Calculated properties

We ran r²SCAN+rVV10 on the reaction Si-Si + H2 → Si-H + H-Si of one molecule with one Si-Si bond in amorphous SiO_x (x = 1.5) in a supercell of composition Si44O66 (at one 2.36 Å bond picked for a low transition state and for a low product, with the attacked Si bonded to 2 O and 2 Si, and the leaving Si to 2 O and 2 Si at angles of 100°, 101° and 108° to the bond, with the molecule beside it, before it reacts) (remark: the glass is a bond-switching model) and found that its attacked-Si Bader charge is 1.55 e, its Bader charge of the leaving silicon is 1.63 e, its q_Bader(attacking H of the molecule) is -0.05 e and its q_Bader(transferred H) is 0.05 e.
When the reaction Si-O + H2 → Si-H + H-O of one molecule with one Si-O bond in Si4O5N2 (amorphous) (TS, one typical site with d(Si–O) = 1.63 Å and ∠Si–O–Si = 152° before reaction, attacked Si bound to 2 O + 2 N, leaving O to 2 Si) is calculated with r²SCAN+rVV10 (remark: a learned potential made the glass; the highest of 2 saddles), the attacked-Si Bader charge is 3.13 e, the Bader charge of the leaving oxygen is -1.54 e, the q_Bader(attacking H of the molecule) is -0.60 e and the q_Bader(transferred H) is 0.56 e.